Computed values

LaPdSn₂ (Cmcm, orthorhombic), after r2SCAN structural relaxation, unit cell with a < c < b | r2SCAN+SOC | Fermi velocity averaged over the Fermi surface: 6.58 ×10⁵ m/s
BaZnSi (P6₃/mmc, hexagonal), cell and coordinates from the r²SCAN meta-GGA | LAK | Fermi velocity averaged over the Fermi surface: 4.91 ×10⁵ m/s
ThCr2Si2-type SrPd2Sb2 (I4/mmm), r2SCAN structure | HSE06 hybrid DFT | Fermi velocity averaged over the Fermi surface: 9.55 ×10⁵ m/s
GeNb₃S₆ (P6₃/mcm, hexagonal), cell and coordinates from the r²SCAN meta-GGA | GGA-PBEsol | Fermi velocity averaged over the Fermi surface: 3.72 ×10⁵ m/s